La2Pd5Cu2In (P4/mbm) / r²SCAN / ε2^inter(0.5 eV) 58 / ε2^inter(0.75 eV) 42 / ε2^inter(1 eV) 35 / ε2^inter(1.25 eV) 23 / ε2^inter(1.5 eV) 23 / ε2^inter(2 eV) 22
TiMn (Pm-3m) / r²SCAN / ε2^inter(0.5 eV) 74 / ε2^inter(0.75 eV) 45 / ε2^inter(1 eV) 27 / ε2^inter(1.25 eV) 21 / ε2^inter(1.5 eV) 16 / ε2^inter(2 eV) 14
V2PtC (P63/mmc) / r²SCAN / ε2^inter(3 eV) 15 / ε2^inter(5 eV) 12
BaAg3Al2 (Cmcm) / r²SCAN / ε2^inter(3 eV) 11 / ε2^inter(5 eV) 4.9
YFeNi (Imma) / r²SCAN / ε2^inter(3 eV) 15 / ε2^inter(5 eV) 7.0
AgAu4Zn (C2/m) / r²SCAN / ε2^inter(0.5 eV) 63 / ε2^inter(0.75 eV) 37 / ε2^inter(1 eV) 18 / ε2^inter(1.25 eV) 8.7 / ε2^inter(1.5 eV) 5.2 / ε2^inter(2 eV) 2.9
LaPdAsO (P4/nmm) / r²SCAN / ε2^inter(0.5 eV) 13 / ε2^inter(0.75 eV) 5.8 / ε2^inter(1 eV) 2.9 / ε2^inter(1.25 eV) 1.8 / ε2^inter(1.5 eV) 1.0 / ε2^inter(2 eV) 0.69
YbFe2O4 (C2/m) / r2SCAN+U / ε2^inter(3 eV) 0.61 / ε2^inter(5 eV) 3.0